Calculated properties

We ran ωB97M-V/C-PCM//B3LYP-D4 on the Si-N cleavage reaction in silicon nitride wet etching by aqueous HF2⁻ (model cluster Si(OH)3-N(SiH3)2) (associative attack at 1 molar etchant, with 3 more water molecules included explicitly) (remark: this method missed its lab check; the change with temperature is unreliable; ωB97M-V's Si-N barriers are far below those from measured etch rates) and found that its per-bond log10 TST rate (rate in s⁻¹) for 1 M etchant at T = 80 °C is 0.6.

We ran PBE0-D3(BJ)/SMD//B3LYP-D4 on the aqueous cleavage of the Si-O bond of Si(CH3)3-OSi(OH)3 (a cluster model of a silylated oxide or low-k film) by HF with HCl (with 3 extra waters treated explicitly, 1 mol L⁻¹ preassembled etchant, direct pathway involving no adduct) (remark: this method missed its lab check; the change with temperature is unreliable) and found that its per-bond log10 TST rate (rate in s⁻¹) for 1 M preassociated etchant at T = 80 °C is -3.2.

We ran LC-ωPBE-D3(BJ)/SMD//B3LYP-D4 on the aqueous cleavage of the Ga-O bond of Ga(OH)2(H2O)-OIn(OH)2(H2O) (a cluster model of an oxide of In, Ga, Zn or Sn, such as IGZO or ITO) by HF with H3O⁺ (3 further explicit waters, etchant at 1 mol/L, its parts already together, a path on which the metal first binds the new group) (remark: this method missed its lab check; the change with temperature is unreliable; the metal has fewer neighbors than in many solids, so may react far more easily than its film; the metal may hold too few waters; ωB97M-V's barriers on metals are below measured ones; forms with a further bridge, which can be much lower, were left out) and found that its per-bond log10 TST rate (rate in s⁻¹) for 1 M preassociated etchant at T = 80 °C is 4.8.

We ran ωB97M-V/C-PCM//B3LYP-D4 on the aqueous cleavage of the Si-O bond of Si(CH3)3-OSi(OH)3 (a cluster model of a silylated oxide or low-k film) by two HF (with 3 extra waters treated explicitly, 1 mol L⁻¹ preassembled etchant, direct pathway involving no adduct) (remark: this method missed its lab check; the change with temperature is unreliable) and found that its per-bond log10 TST rate (rate in s⁻¹) for 1 M preassociated etchant at T = 80 °C is -4.6.

When the aqueous cleavage of the Si-Si bond of Si(BH3⁻)(SiH3)(OH)-SiH3 (a cluster model of silicon with boron) by HF (3 further explicit waters, etchant at 1 mol/L, direct path with no adduct) is calculated with PBE0-D3(BJ)/SMD//B3LYP-D4 (remark: this method missed its lab check; the change with temperature is unreliable), the per-bond log10 TST rate (rate in s⁻¹) for 1 M etchant at T = 80 °C is -3.9.

When the aqueous cleavage of the B-N bond of B(NH2)(OH)-NHB(NH2)2 (a cluster model of boron nitride) by HF with H3O⁺ (1 M pre-complexed etchant, +3 explicit H2O, associative route) is calculated with r2SCAN-D4/SMD//B3LYP-D4 (remark: this method missed its lab check; the change with temperature is unreliable; probably overstates the barrier, as another protonated group would leave first; rough, as its top isn't a saddle), the per-bond log10 TST rate (rate in s⁻¹) for 1 M preassociated etchant at T = 80 °C is 3.4.

When the aqueous cleavage of the Si-H bond of Si(AsH2)(SiH3)(OH)-H (a cluster model of silicon with arsenic) by F⁻ (associative attack at 1 molar etchant, with 3 more water molecules included explicitly) is calculated with r2SCAN-D4/SMD//B3LYP-D4 (remark: this method missed its lab check; the change with temperature is unreliable), the per-bond log10 TST rate (rate in s⁻¹) for 1 M etchant at T = 80 °C is 0.3.

We ran r2SCAN-D4/SMD//B3LYP-D4 on the aqueous reaction in which H2O2 oxidizes the germanium cluster model GeH(GeH3)(OH)-H at its Ge–H bond (+3 explicit H2O, 1 M etchant, 1-step oxidation) (remark: this method missed its lab check; the change with temperature is unreliable; B3LYP-D4 and ωB97M-V disagree, so the saddle may be misplaced; ωB97M-V's barriers for Ge and SiGe are far above those from measured etch rates) and found that its per-bond log10 TST rate (rate in s⁻¹) for 1 M etchant at T = 80 °C is -0.7.

We ran LC-ωPBE-D3(BJ)/SMD//B3LYP-D4 on the breaking of the Si-N bond in a cluster model of SiCN, Si(CH3)(NH2)2-NHSiH3, by HF with H3O⁺ participation in the aqueous phase (1 M pre-complexed etchant, +3 explicit H2O, associative route) (remark: this method missed its lab check; the change with temperature is unreliable; probably overstates the barrier, as another protonated group would leave first; another path, with a much lower barrier, may be taken instead; ωB97M-V's Si-N barriers are far below those from measured etch rates) and found that its per-bond log10 TST rate (rate in s⁻¹) for 1 M preassociated etchant at T = 80 °C is 5.4.

When the splitting of the Si–Si bond of the SiGe model cluster SiH2(OH)-Si(GeH3)3 on reaction with the F⁻ anion under aqueous conditions (associative attack at 1 molar etchant, with 3 more water molecules included explicitly) is calculated with ωB97M-V/C-PCM//B3LYP-D4 (remark: this method missed its lab check; the change with temperature is unreliable), the per-bond log10 TST rate (rate in s⁻¹) for 1 M etchant at T = 80 °C is 5.7.

When Si–O bond cleavage by aqueous HF2⁻ at SiF2-O in the SiF2O(SiH2O)2 ring (a cluster model of strained SiO2) (associative attack at 1 molar etchant, with 3 more water molecules included explicitly) is calculated with r2SCAN-D4/SMD//B3LYP-D4 (remark: this method missed its lab check; the change with temperature is unreliable), the per-bond log10 TST rate (rate in s⁻¹) for 1 M etchant at T = 80 °C is 9.0.

We ran r2SCAN-D4/SMD//B3LYP-D4 on F⁻ attack on a Si(NH2)3-N(CH3)2 cluster representing SiCN with Si–N bond rupture in aqueous medium (associative attack at 1 molar etchant, with 3 more water molecules included explicitly) (remark: this method missed its lab check; the change with temperature is unreliable; ωB97M-V's Si-N barriers are far below those from measured etch rates) and found that its per-bond log10 TST rate (rate in s⁻¹) for 1 M etchant at T = 80 °C is 1.5.

When the aqueous cleavage of the Si-O bond of Si(OH)3-OSO2OH (a cluster model of SiO2 in sulfuric acid) by water (helped by H3PO4) (3 further explicit waters, etchant at 1 mol/L, associative path) is calculated with PBE0-D3(BJ)/SMD//B3LYP-D4 (remark: this method missed its lab check; the change with temperature is unreliable), the per-bond log10 TST rate (rate in s⁻¹) for 1 M etchant at T = 80 °C is 5.9 and the per-bond log10 TST rate (rate in s⁻¹) for 1 M etchant at T = 160 °C is 7.2.

When the aqueous cleavage of the Si-Si bond of SiH2(OH)-Si(OH)3 (a cluster model of silicon) by HF2⁻ (3 further explicit waters, etchant at 1 mol/L, associative path) is calculated with r2SCAN-D4/SMD//B3LYP-D4 (remark: this method missed its lab check; the change with temperature is unreliable; B3LYP-D4 and ωB97M-V disagree, so the saddle may be misplaced), the per-bond log10 TST rate (rate in s⁻¹) for 1 M etchant at T = 80 °C is -1.7.

We ran LC-ωPBE-D3(BJ)/SMD//B3LYP-D4 on water-induced Ge–O bond scission in aqueous Ge(OH)3-OGe(OH)3 (a molecular model of GeO2) (associative reaction in pure water with 3 more waters included explicitly) (remark: this method missed its lab check; the change with temperature is unreliable) and found that its log10 of the reaction rate per bond in 1/s from the Eyring equation for pure water at 80 °C is 3.4 and its log10 of the reaction rate per bond in 1/s from the Eyring equation for pure water at 160 °C is 3.2.

When F⁻ attack on a SiH(GeH3)F-GeH3 cluster representing SiGe with Si–Ge bond rupture in aqueous medium (associative attack at 1 molar etchant, with 3 more water molecules included explicitly) is calculated with ωB97M-V/C-PCM//B3LYP-D4 (remark: this method missed its lab check; the change with temperature is unreliable; ωB97M-V's barriers for Ge and SiGe are far above those from measured etch rates), the per-bond log10 TST rate (rate in s⁻¹) for 1 M etchant at T = 80 °C is 5.4.

When HF2⁻ attack on the germanium model cluster Ge(GeH3)2F-H in water with cleavage of the Ge–H bond (associative attack at 1 molar etchant, with 3 more water molecules included explicitly) is calculated with r2SCAN-D4/SMD//B3LYP-D4 (remark: this method missed its lab check; the change with temperature is unreliable; ωB97M-V's barriers for Ge and SiGe are far above those from measured etch rates), the per-bond log10 TST rate (rate in s⁻¹) for 1 M etchant at T = 80 °C is -3.5.

We ran r2SCAN-D4/SMD//B3LYP-D4 on the Si–F cleavage reaction of SiH3-F with OH⁻ in water (associative attack at 1 molar etchant, with 3 more water molecules included explicitly) (remark: this method missed its lab check; the change with temperature is unreliable; rough, as its top isn't a saddle) and found that its per-bond log10 TST rate (rate in s⁻¹) for 1 M etchant at T = 80 °C is 7.5.

We ran PBE0-D3(BJ)/SMD//B3LYP-D4 on F⁻ attack on a Ge(SiH3)(OH)2-SiH3 cluster representing SiGe with Ge–Si bond rupture in aqueous medium (associative attack at 1 molar etchant, with 2 more water molecules included explicitly) (remark: this method missed its lab check; the change with temperature is unreliable; ωB97M-V's barriers for Ge and SiGe are far above those from measured etch rates) and found that its per-bond log10 TST rate (rate in s⁻¹) for 1 M etchant at T = 80 °C is -4.6.

When the HF-facilitated reaction of water with Si(OH)3-Cl that breaks the Si–Cl bond in aqueous solution (microsolvated by 3 additional H2O, c(etchant) = 1 mol/L, direct path without an adduct) is calculated with DLPNO-CCSD(T)/CBS//B3LYP-D4 plus ωB97M-V/SMD solvation (remark: this method missed its lab check; the change with temperature is unreliable), the per-bond log10 TST rate (rate in s⁻¹) for 1 M etchant at T = 80 °C is 2.6.

When the aqueous oxidation of the Si-Si bond of SiH2(SiH3)-SiH3 (a cluster model of silicon) by H2O2 with H3O⁺ (3 more explicit waters, c(etchant) = 1 mol/L, etchant preassembled, oxidation in one step) is calculated with r2SCAN-D4/SMD//B3LYP-D4 (remark: this method missed its lab check; the change with temperature is unreliable), the per-bond log10 TST rate (rate in s⁻¹) for 1 M preassociated etchant at T = 80 °C is -0.4.

We ran PBE0-D3(BJ)/SMD//B3LYP-D4 on the aqueous cleavage of the Si-O bond of Si(OSiH3)2(SiH3)-OSiH3 (a cluster model of silicon's native oxide) by acid hydrolysis with H3O⁺ (3 further explicit waters, etchant at 1 mol/L, associative path) (remark: this method missed its lab check; the change with temperature is unreliable; probably too high, as the hydronium must stay beside the bond) and found that its per-bond log10 TST rate (rate in s⁻¹) for 1 M etchant at T = 80 °C is -3.4 and its per-bond log10 TST rate (rate in s⁻¹) for 1 M etchant at T = 160 °C is -2.3.

When the aqueous cleavage of the Sn-O bond of Sn(OH)3-OGa(OH)2(H2O) (a cluster model of an oxide of In, Ga, Zn or Sn, such as IGZO or ITO) by H3PO4 (3 additional explicit H₂O, etchant at 1 mol L⁻¹, path starting with binding of the new group at the metal center) is calculated with ωB97M-V/C-PCM//B3LYP-D4 (remark: this method missed its lab check; the change with temperature is unreliable; rough, as its top isn't a saddle; the metal has fewer neighbors than in many solids, so may react far more easily than its film; the metal may hold too few waters; ωB97M-V's barriers on metals are below measured ones; forms with a further bridge, which can be much lower, were left out), the per-bond log10 TST rate (rate in s⁻¹) for 1 M etchant at T = 80 °C is -0.9 and the per-bond log10 TST rate (rate in s⁻¹) for 1 M etchant at T = 160 °C is 1.5.

We ran ωB97M-V/C-PCM//B3LYP-D4 on the aqueous oxidation of the Si-Si bond of Si(SiH3)(CH3)(OH)-SiH3 (a cluster model of silicon with carbon) by peracetic acid (3 more waters included explicitly, 1 mol dm⁻³ etchant, oxidation proceeds stepwise) (remark: this method missed its lab check; the change with temperature is unreliable) and found that its per-bond log10 TST rate (rate in s⁻¹) for 1 M etchant at T = 80 °C is -4.2.

We ran ωB97M-V/C-PCM//B3LYP-D4 on the hydrolysis of the Si–C bond in Si(CH2SiH3)F2-CH2SiH3 (a cluster model of SiC or SiCO) by water in aqueous solution (3 additional explicit water molecules, pure water, direct pathway without an adduct) (remark: this method missed its lab check; the change with temperature is unreliable) and found that its log10 of the reaction rate per bond in 1/s from the Eyring equation for pure water at 80 °C is -14.6 and its log10 of the reaction rate per bond in 1/s from the Eyring equation for pure water at 160 °C is -11.2.

We ran r2SCAN-D4/SMD//B3LYP-D4 on the aqueous cleavage of the Sc-N bond of Sc(OH)2(H2O)-NHSc(OH)2(H2O) (a cluster model of ScN) by HCl (3 further explicit waters, etchant at 1 mol/L, its parts already together, a path on which the metal first binds the new group) (remark: this method missed its lab check; the change with temperature is unreliable; the metal has fewer neighbors than in many solids, so may react far more easily than its film; the metal may hold too few waters; ωB97M-V's barriers on metals are below measured ones; forms with a further bridge, which can be much lower, were left out) and found that its per-bond log10 TST rate (rate in s⁻¹) for 1 M preassociated etchant at T = 80 °C is 4.9.

When the NbO(OH)2-NHNbO(OH)2 + HCl reaction in water (Nb–N cleavage, cluster model of an oxidized Nb nitride surface) (explicit solvation by 3 extra waters, 1 molar etchant in preassociated form, bond from metal to entering group formed first) is calculated with PBE0-D3(BJ)/SMD//B3LYP-D4 (remark: this method missed its lab check; the change with temperature is unreliable; rough, as its top isn't a saddle; the metal has fewer neighbors than in many solids, so may react far more easily than its film; the metal may hold too few waters; ωB97M-V's barriers on metals are below measured ones; forms with a further bridge, which can be much lower, were left out), the per-bond log10 TST rate (rate in s⁻¹) for 1 M preassociated etchant at T = 80 °C is 9.2.

We ran r2SCAN-D4/SMD//B3LYP-D4 on the aqueous cleavage of the Si-H bond of Si(OSiH3)(SiH3)2-H (a cluster model of silicon's native oxide) by HF (3 further explicit waters, etchant at 1 mol/L, associative path) (remark: this method missed its lab check; the change with temperature is unreliable) and found that its per-bond log10 TST rate (rate in s⁻¹) for 1 M etchant at T = 80 °C is 2.9.

When aqueous Si-O scission with HF as the etching species (SiF3-OGe(OH)3 cluster for SiGe oxide) (associative attack at 1 molar etchant, with 3 more water molecules included explicitly) is calculated with ωB97M-V/C-PCM//B3LYP-D4 (remark: this method missed its lab check; the change with temperature is unreliable), the per-bond log10 TST rate (rate in s⁻¹) for 1 M etchant at T = 80 °C is 4.9.

We ran ωB97M-V/C-PCM//B3LYP-D4 on In–P bond cleavage in In(OH)2(H2O)-PH2 (InP cluster model) by acetic acid in aqueous solution (3 additional explicit H₂O, etchant at 1 mol L⁻¹, path starting with binding of the new group at the metal center) (remark: this method missed its lab check; the change with temperature is unreliable; the metal has fewer neighbors than in many solids, so may react far more easily than its film; the metal may hold too few waters; ωB97M-V's barriers on metals are below measured ones) and found that its per-bond log10 TST rate (rate in s⁻¹) for 1 M etchant at T = 80 °C is -3.5.

We ran PBE0-D3(BJ)/SMD//B3LYP-D4 on Si-Si oxidation in Si(SiH3)(OH)2-SiH3 (Si cluster model) by aqueous H2O2 + HF (microsolvated by 3 additional waters, 1 M etchant with its components preassociated, oxidation via a stepwise route) (remark: this method missed its lab check; the change with temperature is unreliable) and found that its per-bond log10 TST rate (rate in s⁻¹) for 1 M preassociated etchant at T = 80 °C is 0.3.

We ran PBE0-D3(BJ)/SMD//B3LYP-D4 on HF attack on a SiF3-OSi(OH)2F cluster representing SiO2 with Si–O bond rupture in aqueous medium (associative attack at 1 molar etchant, with 3 more water molecules included explicitly) (remark: this method missed its lab check; the change with temperature is unreliable) and found that its per-bond log10 TST rate (rate in s⁻¹) for 1 M etchant at T = 80 °C is 8.1.